DFT results

| crystal | space group | theory | remark | result |
|---|---|---|---|---|
| LaGaAl3 | Fmm2 | TM | - | density of states within about 0.4 eV of the Fermi level 0.461 states/eV per atom |
| SrPt2SiAl | I-4m2, tetragonal | MS0 | - | calculated band gap 0.0 eV |
| In2As2STe5 | R3m | rVV10 | - | formation energy -0.2 eV/atom |
| Au2GeSSe2 | Cmc21 | r²SCAN | doubtful | lattice constant a 13.36 Å |